According to PET-OMat-S+D3(BJ) (machine-learned potential), lithium magnesium nitride (space group No. 131) has a mean atomic volume of 10 Å^3/atom.